Relaxed structures from a DFT study of amorphous Mo60Si15C25; melt-quenched

They can include metastable forms, forms that only their symmetry keeps from distorting, and reference structures, such as a clean host or a free molecule. Many lattices were held, and may come from another functional. Learned potentials proposed many of the starting structures, and made any amorphous part.

A cell of the glass (35 C, 84 Mo and 21 Si atoms), relaxed in PBEsol with its volume free:
140
Lattice="12.1569 0 0 0 12.1569 0 0 0 12.1569" pbc="T T T"
Mo 1.055 2.058 0.004
Mo 7.209 8.709 0.121
C 3.187 2.308 0.242
Si 11.527 3.814 0.218
C 3.075 5.591 0.237
Mo 6.377 3.728 0.414
Si 6.802 11.278 0.41
Mo 8.427 5.81 0.747
Si 8.631 2.862 0.775
Mo 11.32 6.164 0.774
C 3.501 11.32 0.858
Si 9.428 10.035 1.053
Mo 11.99 9.028 1.193
Mo 9.215 0.326 1.436
Mo 2.186 3.98 1.351
Mo 1.862 6.906 1.357
C 6.483 5.683 1.463
Mo 4.333 8.195 1.49
Mo 12.106 12.07 1.71
Mo 2.746 0.796 1.931
Mo 4.532 2.82 1.949
Mo 4.471 5.537 2.002
C 5.026 0.78 2.096
Mo 2.29 10.032 2.194
Mo 6.876 1.561 2.305
C 9.823 5.952 2.288
Mo 9.4 7.955 2.338
Mo 10.046 3.935 2.419
Mo 7.542 10.284 2.648
Mo 4.738 10.907 2.562
Si 0.881 2.192 2.673
C 2.334 5.487 2.844
Mo 6.833 7.42 2.839
C 5.739 9.123 2.799
C 0.27 10.367 2.761
Mo 7.127 4.43 3.042
Si 11.762 7.218 3.085
C 11.61 3.113 3.345
Mo 10.428 10.523 3.368
Mo 0.433 4.901 3.474
Mo 10.816 1.167 3.611
C 5.055 4.116 3.632
C 2.943 11.655 3.596
C 5.731 2.833 3.811
Si 8.201 0.239 3.894
Mo 2.914 7.128 3.941
Mo 2.967 3.842 4.024
C 8.297 8.789 4.007
Mo 4.492 1.021 4.134
Si 8.611 2.703 4.149
Mo 0.703 9.104 4.29
Mo 9.659 5.927 4.372
C 7.436 6.041 4.357
Mo 5.292 5.951 4.638
Si 5.038 8.577 4.566
Mo 1.72 0.784 4.831
C 9.738 11.844 4.852
Mo 10.311 8.419 4.994
Si 6.071 11.435 4.962
Mo 3.279 10.394 5.209
Mo 10.738 3.36 5.258
C 11.978 1.482 5.438
Mo 8.445 10.325 5.523
Mo 6.636 1.949 5.563
Si 1.074 3.135 5.596
Mo 0.005 6.496 5.672
Mo 7.435 7.648 5.713
C 1.241 10.52 5.668
Mo 11.59 11.491 5.702
Mo 7.982 4.626 5.837
Si 3.575 2.368 6.019
Si 2.223 7.665 6.133
Mo 9.128 1.067 6.31
C 10.271 5.057 6.257
Mo 2.854 4.83 6.474
Si 5.402 4.606 6.63
C 9.411 8.747 6.793
Mo 5.582 9.878 6.872
C 7.913 2.899 6.997
Mo 4.625 7.185 6.953
Mo 4.866 0.502 7.149
Mo 0.259 8.896 7.132
C 3.75 10.907 7.222
Mo 0.054 4.543 7.422
Mo 9.637 6.663 7.376
Mo 1.747 11.603 7.404
Mo 11.34 1.556 7.46
C 6.407 8.077 7.529
Si 7.381 11.625 7.466
Mo 1.845 2.073 7.784
Mo 9.679 3.629 7.911
C 11.706 6.908 7.909
Mo 2.97 9.076 8.003
Mo 8.001 9.167 8.128
Si 11.231 11.092 8.122
Mo 4.609 2.999 8.293
Mo 7.199 4.758 8.353
Mo 7.304 1.755 8.51
Mo 1.721 6.535 8.488
C 9.121 5.359 8.959
C 3.744 7.426 8.972
C 1.228 8.419 9.018
Si 2.379 4.126 9.091
Mo 4.602 5.549 9.092
Mo 10.612 8.733 9.11
Mo 9.357 0.143 9.339
C 10.13 2.19 9.433
Mo 3.833 11.159 9.408
Mo 5.608 8.283 9.532
C 2.029 12.127 9.497
C 6.411 6.304 9.601
Si 5.226 1.071 9.708
Mo 12.068 3.327 9.707
Mo 11.057 5.916 9.749
Mo 0.917 10.213 9.722
Mo 0.129 0.725 9.752
Mo 6.553 11.106 9.915
Mo 8.3 6.899 10.069
Si 6.338 3.398 10.186
Mo 2.855 1.771 10.289
Si 8.56 9.685 10.435
Mo 8.969 3.972 10.567
Mo 0.619 7.604 10.888
C 11.655 9.253 11.017
Mo 3.409 7.138 11.055
Mo 1.28 5.05 11.205
Mo 7.474 1.246 11.334
C 9.098 0.035 11.441
Mo 4.05 4.073 11.358
C 9.799 5.857 11.402
Mo 10.399 1.712 11.483
Mo 10.833 11.038 11.462
Mo 5.943 6.278 11.641
Mo 10.036 8.068 11.706
C 5.221 8.182 11.69
Mo 4.584 10.125 11.7
Mo 1.976 11.653 11.678
C 12.12 0.397 11.85
Si 2.163 9.114 12.028
Mo 4.726 0.748 12.132

A cell of the glass (35 C, 84 Mo and 21 Si atoms), relaxed in PBEsol with its volume free:
140
Lattice="12.1624 0 0 0 12.1624 0 0 0 12.1624" pbc="T T T"
Mo 1.696 1.779 0.004
Mo 11.345 0.458 0.104
Si 9.295 2.324 0.115
C 1.406 3.84 0.099
Mo 11.534 3.545 0.377
Mo 1.222 5.897 0.376
Mo 9.149 7.571 0.37
Mo 3.436 11.705 0.393
Si 10.979 5.998 0.547
C 7.446 8.744 0.506
Mo 10.369 10.172 0.65
C 5.363 10.966 0.65
Mo 6.305 0.862 0.904
Mo 3.875 7.001 0.944
C 0.348 9.439 0.972
Mo 8.676 4.904 1.127
C 1.181 0.187 1.192
Si 4.067 2.114 1.269
Mo 7.344 10.611 1.265
C 2.952 5.298 1.604
Mo 2.433 9.006 1.617
Mo 6.178 3.636 1.848
Si 6.137 6.281 1.829
Mo 9.063 0.576 1.885
C 9.686 8.487 2.103
Mo 1.763 3.637 2.21
Mo 11.757 7.918 2.176
Si 9.659 2.959 2.298
C 10.786 11.796 2.329
Mo 11.939 1.529 2.418
C 7.294 1.789 2.522
Mo 0.424 10.844 2.471
Mo 7.549 8.201 2.618
Mo 4.725 11.021 2.641
Mo 2.493 0.738 2.805
Mo 11.415 4.894 2.792
Si 1.626 6.343 2.757
C 2.586 10.774 3.006
Mo 4.844 8.239 3.167
C 6.415 9.864 3.18
Mo 9.776 10.16 3.258
Mo 4.006 5.267 3.412
Mo 5.316 1.524 3.503
C 3.226 9.604 3.568
Mo 7.218 11.961 3.551
C 0.176 3.265 3.712
Mo 9.649 7.063 3.708
C 5.648 3.839 3.817
Si 9.044 4.682 3.823
Mo 6.639 5.767 4.134
Si 3.247 2.92 4.184
Mo 7.492 2.83 4.371
Si 12.068 6.752 4.542
Mo 2.302 7.97 4.498
Mo 10.476 2.601 4.587
C 4.665 6.787 4.635
Mo 11.855 9.299 4.738
Mo 1.109 1.759 4.794
Mo 1.296 4.683 4.824
C 8.786 11.1 4.758
Mo 10.861 12.117 4.775
Mo 1.706 10.985 4.989
C 6.001 0.132 5.297
Mo 6.857 9.993 5.33
Si 7.866 7.751 5.412
Mo 3.889 0.709 5.479
Mo 5.026 3.75 5.794
C 0.386 0.214 5.977
Si 10.614 4.59 6.004
Mo 8.143 0.246 6.148
Mo 3.301 5.851 6.111
C 10.001 1.254 6.251
Mo 8.134 5.395 6.289
Mo 10.274 7.15 6.305
Mo 9.438 9.757 6.252
Mo 5.407 7.604 6.419
Si 6.429 1.968 6.549
C 3.017 7.856 6.524
Si 2.467 3.015 6.619
C 11.371 8.972 6.678
C 5.387 9.598 6.793
Mo 8.854 2.874 6.89
Mo 0.865 7.778 6.902
Mo 3.292 9.904 6.966
C 5.169 5.361 7.141
Mo 11.744 2.062 7.179
Mo 11.931 10.897 7.335
Mo 5.72 11.58 7.31
Mo 1.852 0.604 7.393
Mo 0.753 4.894 7.433
C 3.752 12.064 7.431
C 11.591 6.534 7.824
C 10.026 10.728 8.048
Mo 4.385 1.885 8.071
Mo 8.082 7.73 8.085
Mo 6.557 3.979 8.219
C 7.884 5.635 8.297
Mo 9.861 0.662 8.417
Mo 3.565 4.547 8.384
Mo 10.154 5.103 8.522
Mo 8.018 10.766 8.464
C 11.957 3.608 8.629
Mo 3.102 7.513 8.625
Mo 10.67 8.617 8.618
Mo 5.693 6.453 8.85
Mo 7.027 1.151 8.914
Mo 5.635 9.224 8.933
C 2.005 5.668 8.952
C 3.448 9.506 9.078
Si 8.74 2.941 9.309
Mo 1.29 9.519 9.371
Mo 3.472 11.528 9.409
Si 2.415 2.196 9.497
Mo 0.459 6.793 9.558
Mo 0.592 0.335 9.659
C 7.028 7.841 9.856
Mo 11.069 2.568 10.094
Si 5.038 3.631 10.096
Mo 10.717 10.702 10.102
Mo 1.135 4.196 10.21
C 10.629 0.571 10.343
Mo 7.802 5.765 10.33
Si 10.015 6.897 10.271
Si 4.017 6.24 10.669
C 2.434 0.421 10.794
Mo 8.037 9.525 10.777
Mo 5.925 11.199 10.838
Mo 4.48 1.429 10.942
C 6.602 1.004 10.978
Si 9.706 4.42 11.03
C 9.959 8.878 10.992
Mo 3.918 9.337 11.14
Mo 8.596 0.136 11.19
Mo 7.179 3.018 11.189
Si 2.118 7.803 11.244
Mo 11.82 8.281 11.519
Mo 6.119 7.625 11.677
Mo 1.156 10.763 11.714
Mo 3.492 4.173 12.047
Si 5.963 5.079 11.964

A cell of the glass (35 C, 84 Mo and 21 Si atoms), relaxed in PBEsol with its volume free:
140
Lattice="12.1704 0 0 0 12.1704 0 0 0 12.1704" pbc="T T T"
Mo 8.335 10.842 0.044
Mo 11.358 10.561 0.104
Mo 11.995 5.906 0.346
Mo 6.476 8.229 0.271
Mo 1.375 3.346 0.367
Mo 2.915 5.761 0.443
Si 7.712 3.457 0.466
Si 0.807 8.409 0.457
Mo 9.521 0.819 0.776
Mo 5.981 5.567 0.781
Mo 3.241 8.621 0.934
C 9.694 9.567 0.915
C 4.648 7.09 0.956
Mo 1.887 11.28 0.974
Mo 10.339 3.645 1.058
Mo 4.083 3.387 1.343
Mo 9.052 5.958 1.307
C 2.487 1.696 1.359
C 3.803 10.796 1.396
Mo 10.785 7.917 1.501
Mo 6.398 1.528 1.637
Mo 0.068 1.269 1.706
Mo 5.809 10.648 1.71
C 2.234 4.572 2.062
Mo 8.224 9.02 2.329
Mo 3.983 0.617 2.436
Mo 1.111 6.518 2.44
Si 7.904 11.734 2.407
C 10.456 0.811 2.593
Mo 10.387 10.817 2.57
Si 0.146 4.208 2.687
C 5.405 4.621 2.677
Mo 5.364 8.084 2.806
Mo 0.683 9.164 2.81
Mo 7.468 4.204 2.862
Si 7.505 6.826 3.081
Mo 2.201 2.759 3.166
Si 1.005 11.613 3.196
Mo 8.819 1.848 3.313
Mo 3.648 5.569 3.277
C 11.636 7.247 3.362
Mo 3.296 10.326 3.403
Si 10.039 4.036 3.47
Si 2.812 7.981 3.466
C 6.816 2.375 3.581
C 0.786 1.287 3.77
Mo 4.898 2.992 3.935
Mo 6.295 0.446 4.209
Mo 10.3 8.424 4.186
Si 8.484 10.427 4.414
C 4.349 11.881 4.425
Mo 11.124 0.523 4.523
Si 5.63 10.127 4.584
Mo 6.001 5.666 4.742
C 10.434 10.597 4.68
Mo 11.611 5.59 4.759
Mo 2.467 0.451 4.935
Mo 8.883 5.626 4.931
Si 1.884 6.336 5.014
Mo 0.281 10.209 5.093
C 2.935 2.539 5.196
Mo 4.423 7.96 5.329
Mo 7.454 8.217 5.281
Mo 0.716 2.645 5.397
Si 8.545 1.014 5.542
Mo 10.114 3.005 5.779
Mo 7.175 3.262 5.829
C 5.242 4.004 5.769
Mo 3.241 4.452 5.797
C 6.546 1.106 6.185
Mo 0.246 7.892 6.175
C 11.379 1.484 6.419
C 6.114 7.113 6.37
Si 9.814 7.414 6.4
Mo 7.352 11.221 6.427
Mo 4.741 0.005 6.607
C 8.889 4.425 6.581
Mo 9.869 9.902 6.574
Mo 2.529 10.042 6.684
C 2.665 0.003 6.942
Si 0.83 4.626 7.043
Mo 0.501 0.034 7.086
Si 2.615 7.507 7.129
Mo 5.431 9.506 7.181
Mo 2.554 2.092 7.317
Mo 7.463 5.728 7.361
Mo 10.584 5.361 7.5
Mo 9.774 0.54 7.589
Si 7.821 9.132 7.735
Mo 5.11 3.942 7.849
Mo 4.844 6.686 7.901
C 10.948 11.051 7.926
C 7.136 3.622 8.02
Mo 6.905 1.51 8.124
Mo 11.793 2.596 8.145
Mo 0.044 9.502 8.262
Mo 9.139 3.247 8.494
Si 0.447 6.936 8.462
C 1.065 1.227 8.7
C 1.934 10.058 8.654
C 3.429 3.336 8.848
Mo 2.651 5.361 8.791
Mo 9.243 7.577 8.888
Si 5.121 11.353 8.995
Si 7.711 11.515 8.984
C 5.6 8.091 9.068
Mo 3.739 9.185 9.144
Mo 2.614 12.006 9.064
Mo 4.661 1.68 9.361
C 10.799 6.293 9.371
C 5.28 5.37 9.568
Mo 9.709 10.189 9.553
Mo 11.706 12.074 9.637
Mo 0.081 4.793 9.86
Mo 1.904 2.638 10.014
Mo 7.013 6.643 10.04
Mo 6.699 9.487 10.025
Mo 6.963 4.039 10.082
Mo 9.213 0.893 10.168
C 11.644 10.012 10.296
C 8.902 3.132 10.54
Mo 11.421 7.911 10.601
Mo 9.535 5.297 10.715
Mo 1.84 7.124 10.687
Mo 4.088 4.183 10.802
Mo 4.532 7.08 10.826
Mo 1.529 10.021 10.753
C 2.008 4.834 10.876
Mo 6.326 0.171 11.007
Mo 11.254 2.285 10.997
C 3.259 8.789 11.059
Mo 4.206 10.786 11.446
Si 0.959 0.678 11.533
C 11.35 4.249 11.56
Mo 8.935 8.173 11.635
Mo 3.465 1.198 11.747
Si 5.681 2.509 11.653
C 9.229 2.474 11.767
C 7.815 6.354 11.932
C 6.262 10.321 11.894
